VAsSiO (Pmma, no. 51), lattice fixed to that of CrAsSiO by DFT-LDA => density of states within about 0.2 eV of the Fermi energy 0.615 states/eV per atom, spin polarization around the Fermi energy 42.48 %, highest spin magnetic moment among all atomic sites 1.206 μB
Y2IrCu3 (R-3m) by DFT (PBEsol) => computed VBM–CBM gap 0.00 eV